TASK on r2SCAN+rVV10 geometries gives Sn-substituted 2H-WSe2 (P63/mmc, 4.17% of W replaced, N_Sn = 6.7×10²⁰ cm⁻³) (bulk layered crystal, ordered array of neutral dopants, lattice fixed at undoped r2SCAN+rVV10, site symmetry -6m2, no SOC) (remark: not checked against measurements; another form is close in energy, and other methods may prefer it) a shift on doping of the fourth-lowest level into which the conduction band edge splits (majority spin) of 0.179 eV, a spectral weight of the fourth-lowest level into which the conduction band edge splits (majority spin) of 21 %, a shift on doping of the fifth-lowest level into which the conduction band edge splits (majority spin) of 0.295 eV and a spectral weight of the fifth-lowest level into which the conduction band edge splits (majority spin) of 8 %.